Computed values

Crystal  Symmetry  Functional  Result
Ag3InAl2Se6  I-4, #82  PET-MAD-S 1.6+D3(BJ) (machine-learned potential)  VRH shear modulus G 15.39 GPa; VRH Young's modulus 42.24 GPa; elastic tensor component C11 70.37 GPa; elastic tensor component C12 49.75 GPa; elastic tensor component C13 48.46 GPa; elastic tensor component C33 63.32 GPa
CmCd3O4  Pm-3m, #221  DFT (PBEsol)  VRH shear modulus G 45.88 GPa; VRH Young's modulus 123.8 GPa; max. Γ phonon freq. (computed cell) 275.5 1/cm; maximum spin magnetic moment on a single atom 6.320 μ_B; enthalpy of mixing ΔH_mix from the Fm-3m end members CmO and CdO -61.10 meV/atom; isotropic Poisson ratio (VRH) 0.349
CaTi2O4  Cmcm, #63  SevenNet-l3i5 (machine-learned potential)  VRH shear modulus G 81.94 GPa; VRH Young's modulus 212.6 GPa; isotropic Poisson ratio (VRH) 0.297; polycrystalline longitudinal sound velocity 8.102 km/s; transverse elastic wave velocity in the polycrystal 4.351 km/s; θD from the mean sound velocity 651.4 K
MgWSe4  P2/c, #13  PET-OMAD-S (machine-learned potential)  VRH shear modulus G 18.06 GPa; VRH Young's modulus 48.82 GPa; max. Γ phonon freq. (computed cell) 264.3 1/cm; isotropic Poisson ratio (VRH) 0.351; polycrystalline longitudinal sound velocity 3.545 km/s; transverse elastic wave velocity in the polycrystal 1.697 km/s
Ag2In4AsPTe4  C222, #21  r2SCAN meta-GGA  VRH shear modulus G 17.72 GPa; VRH Young's modulus 47.31 GPa; energy of mixing ΔE_mix (reference states: AgIn2AsTe2 and AgIn2PTe2, both in space group I-4m2) -0.045 meV/atom; isotropic Poisson ratio (VRH) 0.335; polycrystalline longitudinal sound velocity 3.551 km/s; transverse elastic wave velocity in the polycrystal 1.769 km/s
Ti4Ga2Sn5Ge  Cm, #8  MACE-MPA-0 (machine-learned potential)  VRH shear modulus G 58.96 GPa; VRH Young's modulus 148.0 GPa; max. Γ phonon freq. (computed cell) 238.6 1/cm; energy of mixing ΔE_mix (reference states: Ti2GaGe3 and Ti2GaSn3, both in space group Amm2) 14.30 meV/atom; isotropic Poisson ratio (VRH) 0.255; polycrystalline longitudinal sound velocity 4.960 km/s
W5MoNi2  P-4m2  PET-OMat-S (machine-learned potential)  VRH shear modulus G 107.5 GPa; VRH Young's modulus 284.5 GPa; elastic tensor component C11 520.0 GPa; elastic tensor component C12 136.6 GPa; elastic tensor component C13 149.6 GPa; elastic tensor component C33 502.6 GPa
CaCu3Si2Ge2O12  C2/m  DFT (PBEsol)  VRH shear modulus G 146.7 GPa; VRH Young's modulus 365.2 GPa; max. Γ phonon freq. (computed cell) 738.3 1/cm; maximum spin magnetic moment on a single atom 0.619 μ_B; energy of mixing ΔE_mix (reference states: CaCu3Ge4O12 and CaCu3Si4O12, both in space group Im-3) 8.129 meV/atom; isotropic Poisson ratio (VRH) 0.245
NiRu3Co4Si3Ge  Pm  PET-OMat-S (machine-learned potential)  VRH shear modulus G 79.25 GPa; VRH Young's modulus 211.1 GPa; max. Γ phonon freq. (computed cell) 396.2 1/cm; isotropic Poisson ratio (VRH) 0.332; polycrystalline longitudinal sound velocity 5.996 km/s; transverse elastic wave velocity in the polycrystal 3.007 km/s
ZnCdHg6Te8  Pm, #6  PET-MAD-S 1.6 (machine-learned potential)  VRH shear modulus G 13.63 GPa; VRH Young's modulus 36.71 GPa; max. Γ phonon freq. (computed cell) 167.1 1/cm; energy of mixing ΔE_mix (reference states: CdHg3Te4 and ZnHg3Te4, both in space group Pmn21) 2.037 meV/atom; isotropic Poisson ratio (VRH) 0.347; polycrystalline longitudinal sound velocity 2.838 km/s
In3Ga2AlN6  R3, #146  PET-OMAD-S (machine-learned potential)  VRH shear modulus G 68.52 GPa; VRH Young's modulus 179.0 GPa; elastic tensor component C11 245.6 GPa; elastic tensor component C12 112.5 GPa; elastic tensor component C13 91.38 GPa; elastic tensor component C33 308.3 GPa
Rh2AgSi  P4/mmm, #123  MACE-MPA-0 (machine-learned potential)  VRH shear modulus G 57.58 GPa; VRH Young's modulus 153.0 GPa; elastic tensor component C11 276.9 GPa; elastic tensor component C12 107.9 GPa; elastic tensor component C13 109.3 GPa; elastic tensor component C33 171.8 GPa